{"compound": "Hf3Zr3PtBi2", "space_group": "P-62m", "method": "r2SCAN meta-GGA", "(Vxx − Vyy)/Vzz at the Hf site": 0.87}
{"compound": "Y3MnCo8", "space_group": "R3m", "method": "r2SCAN with spin–orbit coupling", "orbital moment of Mn for c-axis magnetisation [Bohr magnetons]": 0.014, "orbital magnetic moment of manganese with spins along the a axis [Bohr magnetons]": 0.012}
{"compound": "Pt4Pd5V4", "space_group": "I4/m", "method": "r2SCAN with spin–orbit coupling", "orbital moment of Pt for c-axis magnetisation [Bohr magnetons]": 0.002, "orbital magnetic moment of vanadium with spins along the a axis [Bohr magnetons]": 0.045}
{"compound": "PbFe3(PO4)(SO4)(OH)6", "space_group": "R3m", "system": "at 300 K", "method": "r2SCAN+U", "four-phonon percentage of the total scattering rate of heat-carrying phonons": 20, "coherence contribution to lattice thermal conductivity in percent": 33}
{"compound": "IrLaSi", "space_group": "P2_1/c", "method": "r2SCAN meta-GGA", "absolute value of eQV_zz/h at the iridium nucleus [MHz]": 963, "highest-frequency Ir NQR line [MHz]": 489}
{"compound": "IrNi2", "space_group": "P-3m1", "system": "Ir-193 Moessbauer spectrometry", "method": "r2SCAN meta-GGA", "quadrupole splitting ΔEQ of Ir [mm/s]": 1.20, "EFG Vzz (Ir) [×10²¹ V/m²]": 7.79, "(Vxx − Vyy)/Vzz at the Ir site": 0.00}
{"compound": "PdFe2O", "space_group": "Cm", "method": "r2SCAN meta-GGA", "atomic volume [Å³ per atom]": 13.0}
{"compound": "Zn2IrSr", "space_group": "R3m", "system": "Ir-193 Moessbauer spectrometry", "method": "r2SCAN meta-GGA", "quadrupole splitting ΔEQ of Ir [mm/s]": 2.85, "EFG Vzz (Ir) [×10²¹ V/m²]": 18.5, "(Vxx − Vyy)/Vzz at the Ir site": 0.00}